Simulation summary

Calculations on the reaction cyclo[CCH(O)CH2CH2CCHCH2CH2]* + O* → cyclo[CCCH2CH2CCH(O)CH2CH2]* + OH* on Ir(100) with harmonic transition-state theory on optB88-vdW//rev-vdW-DF2 (remark: the same calculation in rev-vdW-DF2 missed its lab check on barriers) yield a base-10 logarithm of the per-site forward rate constant in s⁻¹ at 200 °C and unit coverages of 1.2, a base-10 logarithm of the per-site forward rate constant in s⁻¹ at 300 °C and unit coverages of 3.2, a base-10 logarithm of the per-site forward rate constant in s⁻¹ at 400 °C and unit coverages of 4.6 and a log10 of the reverse rate constant in s⁻¹ at 300 °C, per site at unit coverages of -0.6.

Calculations on the reaction RuO(dmpd)* → RuO* + dmpd* on Ru(0001) (dmpd: 2,4-dimethylpentadienyl) with harmonic transition-state theory on rev-vdW-DF2 (remark: this method missed its lab check on barriers; close to its periodic image, so may depend on the cell's size; the barrier may be far too high, as the path may not begin at the reactant's lowest pose; the saddle is mainly another motion than the bond's breaking) yield a log10 of the forward rate coefficient in s⁻¹ at 200 °C of 3.7, a log10 of the forward rate coefficient in s⁻¹ at 300 °C of 5.3, a log10 of the forward rate coefficient in s⁻¹ at 400 °C of 6.4 and a log10 of the reverse rate constant in s⁻¹ at 300 °C, per site at unit coverages of 3.9.

Calculations on the carbon-depositing step CCO* → CO* + C* on mixed aluminum/ruthenium-terminated RuAl(110) with harmonic transition-state theory on RPBE//rev-vdW-DF2 yield a log10 of the forward rate coefficient in s⁻¹ at 200 °C of 9.3, a log10 of the forward rate coefficient in s⁻¹ at 300 °C of 10.0, a log10 of the forward rate coefficient in s⁻¹ at 400 °C of 10.4 and a log10 of the reverse rate constant in s⁻¹ at 300 °C, per site at unit coverages of -0.5.

With harmonic transition-state theory on optB88-vdW//rev-vdW-DF2, we obtain for the reaction CH3CH2I* → CH2CH2I* + H* on Rh(111) precovered with 9.9 CO per nm² (1.01 nm² cell) (remark: the same calculation in rev-vdW-DF2 missed its lab check on clean surfaces' barriers) a log10 of the forward rate coefficient in s⁻¹ at 200 °C of -2.4, a log10 of the forward rate coefficient in s⁻¹ at 300 °C of 0.1, a log10 of the forward rate coefficient in s⁻¹ at 400 °C of 1.8, a log10 of the reverse rate constant in s⁻¹ at 300 °C, per site at unit coverages of 8.8 and a log10 of the unblocked reaction probability per gas-surface encounter at 300 °C (no blocking by the layer) of -9.1.

Calculations on the elementary step *CH3CH(CH3)NCHCHNC(CH3)CH3 → *CH3CH(CH3)NCHCHNC(CH2)CH3 + *H on the Ni/Si-terminated (010) facet of NiSi in the cell setting with b < a < c with harmonic transition-state theory on optB88-vdW//rev-vdW-DF2 (remark: the same calculation in rev-vdW-DF2 missed its lab check on barriers) yield a log10 of the forward rate coefficient in s⁻¹ at 200 °C of 3.8, a log10 of the forward rate coefficient in s⁻¹ at 300 °C of 5.5, a log10 of the forward rate coefficient in s⁻¹ at 400 °C of 6.6 and a log10 of the reverse rate constant in s⁻¹ at 300 °C, per site at unit coverages of 2.5.

Calculations on the splitting of surface-bound Ni(CH3N(CH3)CH2CHN(CH3)CH3)Cl2 into NiCl2 and CH3N(CH3)CH2CHN(CH3)CH3 adsorbates on the aluminum/nickel-terminated (110) face of NiAl with harmonic transition-state theory on rev-vdW-DF2 (remark: this method missed its lab check on barriers) yield a log10 of the forward rate coefficient in s⁻¹ at 200 °C of 10.6, a log10 of the forward rate coefficient in s⁻¹ at 300 °C of 11.2, a log10 of the forward rate coefficient in s⁻¹ at 400 °C of 11.6 and a log10 of the reverse rate constant in s⁻¹ at 300 °C, per site at unit coverages of 9.9.

With harmonic transition-state theory on r2SCAN+rVV10//rev-vdW-DF2, we obtain for the reaction Si2H6* → 2 SiH3* on Mo(321) precovered with 6.3 Br per nm² (1.11 nm² cell) (remark: the same calculation in rev-vdW-DF2 missed its lab check on clean surfaces' barriers; an adsorbed state may be short-lived; it may split as it lands; the barrier may be far too high, as the path may not begin at the reactant's lowest pose; the layer rearranges into a higher form than its reference, and a lower one may exist; only an estimate, as no saddle converged) a log10 of the forward rate coefficient in s⁻¹ at 200 °C of 2.9, a log10 of the forward rate coefficient in s⁻¹ at 300 °C of 4.8 and a log10 of the forward rate coefficient in s⁻¹ at 400 °C of 6.1.

Calculations on the reaction Hf(MeCp)2(CH3)* → Hf(MeCp)(CH3)* + (MeCp)* on Hf/N-terminated HfN(100) with harmonic transition-state theory on RPBE//rev-vdW-DF2 (remark: DFT didn't follow the whole path) yield a log10 of the forward rate coefficient in s⁻¹ at 200 °C of 7.4, a log10 of the forward rate coefficient in s⁻¹ at 300 °C of 8.5, a log10 of the forward rate coefficient in s⁻¹ at 400 °C of 9.3 and a log10 of the reverse rate constant in s⁻¹ at 300 °C, per site at unit coverages of -2.6.

Calculations on the C2H4–H bond-breaking step C2H5* → C2H4* + H* on Al-terminated D023-ZrAl3(110) with harmonic transition-state theory on rev-vdW-DF2 (remark: this method missed its lab check on barriers) yield a log10 of the forward rate coefficient in s⁻¹ at 200 °C of 1.1, a log10 of the forward rate coefficient in s⁻¹ at 300 °C of 3.1, a log10 of the forward rate coefficient in s⁻¹ at 400 °C of 4.6 and a log10 of the reverse rate constant in s⁻¹ at 300 °C, per site at unit coverages of 3.9.

Calculations on the reaction CoCp(CO)2* → Co(cyclo[CCHCHCHCH])(CO)2* + H* on Co/Si-terminated CoSi(100) precovered with 6.4 Cl per nm² (1.56 nm² cell) with harmonic transition-state theory on RPBE//rev-vdW-DF2 (remark: the surface itself rearranges; the layer rearranges into a higher form than its reference, and a lower one may exist; may be too fast, as any rise to the separated fragments isn't counted; the reactant is unbound in this method, so this means little) yield a log10 of the forward rate coefficient in s⁻¹ at 200 °C of 3.4, a log10 of the forward rate coefficient in s⁻¹ at 300 °C of 5.0 and a log10 of the forward rate coefficient in s⁻¹ at 400 °C of 6.2.

Calculations on the reaction H2O* + Cl* → HCl* + OH* on Si/Ti-terminated Ti5Si3(0001) with harmonic transition-state theory on optB88-vdW//rev-vdW-DF2 (remark: the same calculation in rev-vdW-DF2 missed its lab check on barriers; the program warned about an electronic state) yield a base-10 logarithm of the per-site forward rate constant in s⁻¹ at 200 °C and unit coverages of 0.9, a base-10 logarithm of the per-site forward rate constant in s⁻¹ at 300 °C and unit coverages of 3.0, a base-10 logarithm of the per-site forward rate constant in s⁻¹ at 400 °C and unit coverages of 4.4 and a log10 of the reverse rate constant in s⁻¹ at 300 °C, per site at unit coverages of 9.2.

Calculations on CCHCHC* dissociation into CHCHC* and C* on the Al-terminated Ni2Al3(10-11) surface with harmonic transition-state theory on optB88-vdW//rev-vdW-DF2 (remark: the same calculation in rev-vdW-DF2 missed its lab check on barriers) yield a log10 of the forward rate coefficient in s⁻¹ at 200 °C of -1.1, a log10 of the forward rate coefficient in s⁻¹ at 300 °C of 1.4, a log10 of the forward rate coefficient in s⁻¹ at 400 °C of 3.1 and a log10 of the reverse rate constant in s⁻¹ at 300 °C, per site at unit coverages of -3.7.

With harmonic transition-state theory on optB88-vdW//rev-vdW-DF2, we obtain for Ta(CH3OH)(CH3O)2N* → Ta(CH3O)2N* + CH3OH* on the N-terminated ε-TaN(10-11) surface (remark: the same calculation in rev-vdW-DF2 missed its lab check on barriers; the barrier may be too low, as DFT didn't follow the whole path) a log10 of the forward rate coefficient in s⁻¹ at 200 °C of 10.2, a log10 of the forward rate coefficient in s⁻¹ at 300 °C of 10.8, a log10 of the forward rate coefficient in s⁻¹ at 400 °C of 11.1 and a log10 of the reverse rate constant in s⁻¹ at 300 °C, per site at unit coverages of 4.9.

With harmonic transition-state theory on rev-vdW-DF2, we obtain for the reaction Si2H6* → SiH3SiH2* + H* on Si-terminated tetragonal MoSi2(112) precovered with 3.6 (Cp) per nm² (supercell area of 1.65 nm²) (remark: this method missed its lab check on clean surfaces' barriers; the layer rearranges into a higher form than its reference, and a lower one may exist; the search may have missed a lower arrangement of the layer) a log10 of the forward rate coefficient in s⁻¹ at 200 °C of -0.1, a log10 of the forward rate coefficient in s⁻¹ at 300 °C of 1.9, a log10 of the forward rate coefficient in s⁻¹ at 400 °C of 3.3, a log10 of the reverse rate constant in s⁻¹ at 300 °C, per site at unit coverages of 4.4 and a log10 of the unblocked reaction probability per gas-surface encounter at 300 °C (no blocking by the layer) of -10.8.